Simulation summary

We ran r²SCAN+rVV10 on the (10-14) surface of Bi2Mg4O9 in P-3c1 and found that its surface formation energy is 1.6 J m-2.
When the (11-20) surface of Hf9W4Co in P63/mmc (no spin) is calculated with DFT (r2SCAN), the surface formation energy is 2.4 J m-2.
We ran r²SCAN+rVV10 on a (210)-oriented L21 Ru2NbAl surface and found that its surface formation energy is 3.4 J m-2.
We ran DFT (r2SCAN) on the (210) surface of Zn4Te3Se in P-43m and found that its surface formation energy is 0.6 J m-2.
When the (0001) surface plane of Y3C2 (yttrium carbide) in P-3m1, trigonal is calculated with r²SCAN+rVV10, the surface formation energy is 0.7 J m-2.
When the (100) surface plane of Ga35CrN36 (gallium chromium nitride) in Cm, monoclinic is calculated with DFT (r2SCAN), the surface formation energy is 1.8 J m-2.
We ran DFT (r2SCAN) on the (101) surface plane of GdPd2O4 (gadolinium palladium oxide) in I4_1/a, tetragonal and found that its surface formation energy is 1.5 J m-2.
When a (010)-oriented silicon monotelluride surface in Cmc2_1, orthorhombic is calculated with r²SCAN+D4, the surface formation energy is 0.1 J m-2.
When a (111)-oriented La4Sb3S surface in P2/c, monoclinic is calculated with DFT (r2SCAN), the surface formation energy is 0.7 J m-2.
We ran DFT (r2SCAN) on a (201)-oriented Al2TeSe2 surface in Cc, monoclinic and found that its surface formation energy is 0.3 J m-2.
When the (110) surface plane of Ta11MoSi24 (tantalum molybdenum silicide) in C2, monoclinic is calculated with DFT (r2SCAN), the surface formation energy is 2.1 J m-2.
When the (01-15) surface of Hf4CN3 in R-3m is calculated with r²SCAN+rVV10, the surface formation energy is 2.3 J m-2.
We ran DFT (r2SCAN) on the (-131) surface of BaMg15Cd8Te8Se16 in P1 and found that its surface formation energy is 0.4 J m-2.
We ran DFT (r2SCAN) on the (211) surface of Sc3Ir5Si2 in P4/mbm and found that its surface formation energy is 2.1 J m-2.
When a (101)-oriented Hf3B3C surface in Cmcm, orthorhombic is calculated with DFT (r2SCAN), the surface formation energy is 2.5 J m-2.
We ran DFT (r2SCAN) on the (11-1) surface of HfTi5C3 in C2/m and found that its surface formation energy is 2.6 J m-2.